With HISS, we obtain for an O self-interstitial (O$_\text{i}$) in monoclinic hafnium oxide (M$_{tot}$ = 1 μ_B at q = -1, M$_{tot}$ = 0 μ_B at q = -2) (remark: one charge is never the lowest (negative U); such values missed their lab check) an emission FWHM at 0 K for electron capture in charge state -1 of 0.65 eV.